compound  symmetry  system  theory  remark  result
an extra Ru atom in amorphous WO3  -  charge +3, mean over cells  DFT (r2SCAN)  a learned potential made the glass  Bader charge of Ru (at the start of migration) 1.75 e; net spin moment (at the start of migration) 3 μB; distance from Ru to its nearest atom (at the start of migration) 1.85 Å; strain energy of the glass (at the start of migration) 3.45 eV
TiSi2  Cmcm  Ru migration by the vacancy mechanism, on Ti's site, paired with a vacancy of Ti, axes a < c < b  DFT (r2SCAN)  -  Bader charge of Ru (in the lowest state) -0.76 e; magnetic moment of Ru (in the lowest state) 0 μB; relaxation volume (in the lowest state) -5.7 Å³; shortest Ru-Si distance (in the lowest state) 2.44 Å
(0001) face of ruthenium with 25% of its hcp hollows filled by oxygen in a 2×2 superstructure  -  surface Ru atom (bonded to H and 9 Ru; 1.2 Å below the adsorbate-free surface's top heavy atom; one of 2 alike) beside intact adsorbed ZnEt2, adsorbed at a surface density of 0.57 × 10¹⁴ per cm²  r²SCAN on r²SCAN+rVV10 geometries  at best metastable, as a reacted form is lower  Bader charge of Ru (ground state) 0.03 e; Bader charge of Ru (with the core hole, counting its charge) -0.25 e
TaN (tantalum mononitride)  No. 189  vacancy-assisted Ru migration, occupying the Ta lattice site, associated with a missing Ta atom  DFT (r2SCAN)  -  Bader charge of Ru (at the transition state) 0.05 e; magnetic moment of Ru (at the transition state) 0.04 μB; relaxation volume (at the transition state) 4.1 Å³; shortest Ru-N distance (at the transition state) 2.02 Å; shortest Ru-Ta distance (at the transition state) 2.54 Å